DFT results

- Bi1 Ga1 Te1 (Pm): r²SCAN+rVV10 shifted to the HSE06 gap long-wavelength index of refraction 3.26, optical permittivity ε_opt 10.6, real refractive index (589 nm) 4.08, zero-frequency electronic birefringence Δn(0) 0.257, birefringence at a wavelength of 589 nm 0.349, direct optical absorption onset E_onset at 1 μm⁻¹ 1.63 eV
- Tl2U3O8(IO3)4 (P-1): r²SCAN shifted to the HSE06 gap long-wavelength index of refraction 1.98, optical permittivity ε_opt 3.94, real refractive index (589 nm) 2.04, zero-frequency electronic birefringence Δn(0) 0.153, birefringence at a wavelength of 589 nm 0.155, Abbe number V_d 25